We ran r2SCAN on r2SCAN+rVV10 geometries on an F atom (bonded to S; one of 5 alike) of intact adsorbed SF6 on bare α-Al2O3(0001) (coverage 0.73 per nm²) and found that its max–min spread in initial-state F 1s chemical shifts among like atoms is 0.14 eV.